Compound & Space group & Functional & Cell volume per atom [Å3/atom] \\
\hline
Au$_{2}$InSb$_{3}$ & P3m1 & r2SCAN & 30 \\
CoI$_{4}$K$_{2}$ & P2$_{1}$/m & SevenNet-l3i5 (machine-learned potential) & 43 \\